Simulation summary

We ran HSE06 on r²SCAN+rVV10 geometries on a slab model of the tetragonal ZrO₂ (001) surface (P42/nmc, free-standing, 6 cation layers) (indexed on a 3.6 × 3.6 × 5.2 Å cell, with 1 H2O taken up on each face per 26 Å² cell) (remark: not checked against measurements; the film left that phase as it relaxed, and what it became depends on the search) and found that its surface excess energy per unit area relative to the parent crystal and gaseous H₂O at 0 K, averaged over both sides is 0.244 J/m2 and its E_rel w.r.t. monoclinic P21/c bulk and H₂O(g) at 0 K is 160.9 meV per cation.
We ran PBEsol on r²SCAN+rVV10 geometries on a vacuum-separated Hf₀.₅Zr₀.₅O₂ (001) slab containing 6 cation planes and constructed from the non-centrosymmetric orthorhombic structure (space group Pca2_1) (polar axis c, Hf and Zr in alternate planes, with 2 × (F⁻ added on the positive face and O replaced by F on the negative face) per 26 Å² cell, faces named by its polarization as cut) (remark: not checked against measurements; the film left that phase as it relaxed, and what it became depends on the search) and found that its slab excess energy over the bulk crystal and isolated HF and H₂O at 0 K, divided by the combined area of both faces is -0.188 J/m2, its relative energy (references: monoclinic P21/c bulk, free HF and free H₂O, 0 K) is 3.9 meV per cation and its vacuum level offset ΔE_vac (positive polar face minus negative polar face) is 0.01 eV.
We ran one-shot HSE06 on r²SCAN+rVV10 orbitals and geometries on a vacuum-separated HfO₂ (100) slab containing 4 cation planes and constructed from the non-centrosymmetric orthorhombic structure (space group Pca2_1) (polar axis c, in-plane lattice relaxed, with areas as cut, bare) (remark: not checked against measurements; the film left that phase as it relaxed, and what it became depends on the search) and found that its surface excess energy per unit area relative to the parent crystal, averaged over both sides is 0.984 J/m2 and its E − E(bulk monoclinic P21/c) is 459.6 meV per cation.
When a free-standing wurtzite (P6_3mc) ZnO(0001) slab with 6 cation layers (bare, faces named by its polarization as cut) is calculated with one-shot HSE06 on r²SCAN+rVV10 orbitals and geometries (remark: not checked against measurements; the film left that phase as it relaxed, and what it became depends on the search), the surface excess energy per unit area relative to the parent crystal, averaged over both sides is 1.664 J/m2 and the total energy with respect to the bulk wurtzite structure (space group P63mc) is 312.9 meV per cation.